SiCl2I* → SiCl2* + I* on the Si/Ti-terminated C54-TiSi2(131) surface (lattice parameters a < b < c) | harmonic transition-state theory on rev-vdW-DF2 (remark: this method missed its lab check on barriers) | log10(kf/s⁻¹) at 200 °C 6.9 | log10(kf/s⁻¹) at 300 °C 7.9 | log10(kf/s⁻¹) at 400 °C 8.6 | log10(k_rev/s⁻¹) at 300 °C, per site at unit coverages -0.1
the reaction Ru(Me-amd)* → Ru(CH3NC(CH2)NCH3)* + H* on Ru(10-11), Me-amd: N,N'-dimethylacetamidinate | harmonic transition-state theory on RPBE//rev-vdW-DF2 | log10(kf/s⁻¹) at 200 °C 10.2 | log10(kf/s⁻¹) at 300 °C 10.7 | log10(kf/s⁻¹) at 400 °C 11.0 | log10(k_rev/s⁻¹) at 300 °C, per site at unit coverages 6.7
the reaction MoF5* + B* → MoF4* + BF* on Mo(110) precovered with 23.2 B per nm², 1.12 nm² cell | harmonic transition-state theory on RPBE//rev-vdW-DF2 (remark: a ligand has nearly left the adsorbed molecule; the barrier may be too high, as the path starts above the reactants' lowest state; only an estimate, as no saddle converged) | log10 of the site-normalized forward rate constant in s⁻¹ at unit coverages, 200 °C -1.8 | log10 of the site-normalized forward rate constant in s⁻¹ at unit coverages, 300 °C 0.8 | log10 of the site-normalized forward rate constant in s⁻¹ at unit coverages, 400 °C 2.7
SiClF2* → SiF2* + Cl* on Co/Si-terminated CoSi2(110) | harmonic transition-state theory on r2SCAN+rVV10//rev-vdW-DF2 (remark: the same calculation in rev-vdW-DF2 missed its lab check on barriers; the saddle has no imaginary mode on a rigid slab) | log10(kf/s⁻¹) at 200 °C 12.0 | log10(kf/s⁻¹) at 300 °C 12.1 | log10(kf/s⁻¹) at 400 °C 12.2 | log10(k_rev/s⁻¹) at 300 °C, per site at unit coverages 11.6
the reaction cyclo[CH2CH2CH2CH2CH2]* → cyclo[CH2CH2CH2CH2CH]* + H* on Al-terminated Al3Ti(110) | harmonic transition-state theory on RPBE//rev-vdW-DF2 (remark: the reactant is unbound in this method, so this means little) | log10(kf/s⁻¹) at 200 °C -5.2 | log10(kf/s⁻¹) at 300 °C -2.2 | log10(kf/s⁻¹) at 400 °C -0.1
the reaction SiICH3* → CH3* + SiI* on Si-terminated PtSi(011) (axes b < a < c) | harmonic transition-state theory on r2SCAN+rVV10//rev-vdW-DF2 (remark: the same calculation in rev-vdW-DF2 missed its lab check on barriers) | log10(kf/s⁻¹) at 200 °C 0.5 | log10(kf/s⁻¹) at 300 °C 2.6 | log10(kf/s⁻¹) at 400 °C 4.1 | log10(k_rev/s⁻¹) at 300 °C, per site at unit coverages -1.5
AlCl3* → AlCl2* + Cl* on Al/Rh-terminated RhAl(110) | harmonic transition-state theory on optB88-vdW//rev-vdW-DF2 (remark: the same calculation in rev-vdW-DF2 missed its lab check on barriers; it probably has a faster way to split) | log10(kf/s⁻¹) at 200 °C 12.5 | log10(kf/s⁻¹) at 300 °C 12.5 | log10(kf/s⁻¹) at 400 °C 12.6 | log10(k_rev/s⁻¹) at 300 °C, per site at unit coverages 11.1 | log10 of the probability of reaction per surface impingement from the gas at 300 °C 0.0
Sc(cyclo[C(CH2)CHCHCHCH])* → Sc* + cyclo[C(CH2)CHCHCHCH]* on Al/Sc-terminated Al3Sc(111) | harmonic transition-state theory on optB88-vdW//rev-vdW-DF2 (remark: the same calculation in rev-vdW-DF2 missed its lab check on barriers; a much lower path may exist; DFT didn't follow the whole path) | log10(kf/s⁻¹) at 200 °C -7.6 | log10(kf/s⁻¹) at 300 °C -4.0 | log10(kf/s⁻¹) at 400 °C -1.4 | log10(k_rev/s⁻¹) at 300 °C, per site at unit coverages 6.4
reaction Ni(EtCp)* + H* → Ni* + EtCpH* on Si-terminated NiSi2(111), EtCpH: 1-ethylcyclopentadiene | harmonic transition-state theory on optB88-vdW//rev-vdW-DF2 (remark: the same calculation in rev-vdW-DF2 missed its lab check on barriers; the path may rise further; only an estimate, as no saddle converged) | log10 of the site-normalized forward rate constant in s⁻¹ at unit coverages, 200 °C -0.4 | log10 of the site-normalized forward rate constant in s⁻¹ at unit coverages, 300 °C 2.0 | log10 of the site-normalized forward rate constant in s⁻¹ at unit coverages, 400 °C 3.7 | log10(k_rev/s⁻¹) at 300 °C, per site at unit coverages 4.6
the reaction Si3H8* + F* → SiH3SiH2SiH2* + HF* on Ru/Si-terminated CsCl-type RuSi(110) | harmonic transition-state theory on rev-vdW-DF2 (remark: this method missed its lab check on barriers; an adsorbate has partly split; a lower minimum lies just before the saddle) | log10 of the site-normalized forward rate constant in s⁻¹ at unit coverages, 200 °C -0.8 | log10 of the site-normalized forward rate constant in s⁻¹ at unit coverages, 300 °C 1.6 | log10 of the site-normalized forward rate constant in s⁻¹ at unit coverages, 400 °C 3.3
reaction Al(acac)(CH3)2* → Al(acac)(CH3)* + CH3* on Al/Co-terminated CoAl(110), acac: acetylacetonate | harmonic transition-state theory on rev-vdW-DF2 (remark: this method missed its lab check on barriers; the program warned about an electronic state) | log10(kf/s⁻¹) at 200 °C 10.7 | log10(kf/s⁻¹) at 300 °C 11.3 | log10(kf/s⁻¹) at 400 °C 11.6 | log10(k_rev/s⁻¹) at 300 °C, per site at unit coverages 6.9 | log10 of the probability of reaction per surface impingement from the gas at 300 °C 0.0
the reaction Ti(N(CH3)2)2(NH2)Cl2* → Ti(N(CH3)2)2(HCl)(NH)Cl* on N/Ti-terminated TiN(100) | harmonic transition-state theory on rev-vdW-DF2 (remark: this method missed its lab check on barriers; only an estimate, as no saddle converged) | log10(kf/s⁻¹) at 200 °C -0.5 | log10(kf/s⁻¹) at 300 °C 2.1 | log10(kf/s⁻¹) at 400 °C 3.9 | 300 °C reverse rate constant, log10(k/s⁻¹) 12.4
CH3CH2C(O)CHCCHC(ads) → CH3CH2C(O)CHCCC(ads) + H(ads) on the Ir(211) surface | harmonic transition-state theory on RPBE//rev-vdW-DF2 | log10(kf/s⁻¹) at 200 °C 5.7 | log10(kf/s⁻¹) at 300 °C 7.2 | log10(kf/s⁻¹) at 400 °C 8.2 | log10(k_rev/s⁻¹) at 300 °C, per site at unit coverages 5.6
the reaction CH2CHCHCHCHCHCC* → CHCHCHCHCHCHCC* + H* on Cu(111) | harmonic transition-state theory on optB88-vdW//rev-vdW-DF2 (remark: the same calculation in rev-vdW-DF2 missed its lab check on barriers) | log10(kf/s⁻¹) at 200 °C -2.4 | log10(kf/s⁻¹) at 300 °C 0.2 | log10(kf/s⁻¹) at 400 °C 2.1 | log10(k_rev/s⁻¹) at 300 °C, per site at unit coverages 6.9
dissociation step *CCCCC → *CCCC + *C on the Si-terminated (110) facet of Mo3Si | harmonic transition-state theory on RPBE//rev-vdW-DF2 (remark: the barrier may be far too high, as the path may not begin at the reactant's lowest pose) | log10(kf/s⁻¹) at 200 °C -1.2 | log10(kf/s⁻¹) at 300 °C 1.3 | log10(kf/s⁻¹) at 400 °C 3.0 | log10(k_rev/s⁻¹) at 300 °C, per site at unit coverages 9.2
Hf(HBr)(NH2)Br(ads) → Hf(NH2)Br(ads) + HBr(ads) on mixed-terminated (Hf/N) HfN(100) | harmonic transition-state theory on r2SCAN+rVV10//rev-vdW-DF2 (remark: the same calculation in rev-vdW-DF2 missed its lab check on barriers; the program warned about an electronic state; freeing the products takes more than this barrier; only an estimate, as no saddle converged; a reactant or product has no intact minimum) | log10(kf/s⁻¹) at 200 °C 11.0 | log10(kf/s⁻¹) at 300 °C 11.3 | log10(kf/s⁻¹) at 400 °C 11.5
decomposition of adsorbed Pt(CH2)(CH3) to adsorbed Pt(CH3) and adsorbed CH2 on the Pt(111) surface | harmonic transition-state theory on optB88-vdW//rev-vdW-DF2 (remark: the same calculation in rev-vdW-DF2 missed its lab check on barriers) | log10(kf/s⁻¹) at 200 °C 4.9 | log10(kf/s⁻¹) at 300 °C 6.2 | log10(kf/s⁻¹) at 400 °C 7.2 | log10(k_rev/s⁻¹) at 300 °C, per site at unit coverages 9.6
the reaction Al(N(CH3)2)3Cl* → Al(N(CH3)2)2Cl* + N(CH3)2* on Al-terminated RuAl(100) | harmonic transition-state theory on RPBE//rev-vdW-DF2 | log10(kf/s⁻¹) at 200 °C 6.8 | log10(kf/s⁻¹) at 300 °C 7.9 | log10(kf/s⁻¹) at 400 °C 8.6 | log10(k_rev/s⁻¹) at 300 °C, per site at unit coverages 3.4
surface step CH3C* ⟶ CH3* + C* on the silicon-terminated (112) facet of tetragonal WSi2 | harmonic transition-state theory on RPBE//rev-vdW-DF2 | log10(kf/s⁻¹) at 200 °C -10.1 | log10(kf/s⁻¹) at 300 °C -5.9 | log10(kf/s⁻¹) at 400 °C -3.0
the reaction H2* + I* → HI* + H* on Si-terminated tetragonal MoSi2(112) | harmonic transition-state theory on r2SCAN+rVV10//rev-vdW-DF2 (remark: the same calculation in rev-vdW-DF2 missed its lab check on barriers) | log10 of the site-normalized forward rate constant in s⁻¹ at unit coverages, 200 °C 1.3 | log10 of the site-normalized forward rate constant in s⁻¹ at unit coverages, 300 °C 2.7 | log10 of the site-normalized forward rate constant in s⁻¹ at unit coverages, 400 °C 3.6 | log10(k_rev/s⁻¹) at 300 °C, per site at unit coverages 12.0
the reaction Zn(C2H5)* + H* → Zn* + C2H6* on Rh(111) | harmonic transition-state theory on optB88-vdW//rev-vdW-DF2 (remark: the same calculation in rev-vdW-DF2 missed its lab check on barriers; a lower path, on which other bonds change too, may exist) | log10 of the site-normalized forward rate constant in s⁻¹ at unit coverages, 200 °C 0.3 | log10 of the site-normalized forward rate constant in s⁻¹ at unit coverages, 300 °C 2.4 | log10 of the site-normalized forward rate constant in s⁻¹ at unit coverages, 400 °C 4.0 | log10(k_rev/s⁻¹) at 300 °C, per site at unit coverages 0.7
CH3CHCH2* → CH2CHCH2* + H* on Al/Ni-terminated NiAl(110) | harmonic transition-state theory on rev-vdW-DF2 (remark: this method missed its lab check on barriers) | log10(kf/s⁻¹) at 200 °C 3.6 | log10(kf/s⁻¹) at 300 °C 5.3 | log10(kf/s⁻¹) at 400 °C 6.4 | log10(k_rev/s⁻¹) at 300 °C, per site at unit coverages 6.0 | log10 of the probability of reaction per surface impingement from the gas at 300 °C -8.5
SiHOCH3(a) → CH3O(a) + SiH(a) at the Si-terminated TaSi2(10-12) surface | harmonic transition-state theory on rev-vdW-DF2 (remark: this method missed its lab check on barriers; the surface itself rearranges) | log10(kf/s⁻¹) at 200 °C 10.7 | log10(kf/s⁻¹) at 300 °C 11.0 | log10(kf/s⁻¹) at 400 °C 11.2
CHCHCCCHCHCC(ads) → CCCHCHCC(ads) + C2H2(ads) on mixed-terminated (Al/Ir) IrAl(110) | harmonic transition-state theory on r2SCAN+rVV10//rev-vdW-DF2 (remark: the same calculation in rev-vdW-DF2 missed its lab check on barriers) | log10(kf/s⁻¹) at 200 °C -1.7 | log10(kf/s⁻¹) at 300 °C 0.9 | log10(kf/s⁻¹) at 400 °C 2.7 | log10(k_rev/s⁻¹) at 300 °C, per site at unit coverages -1.2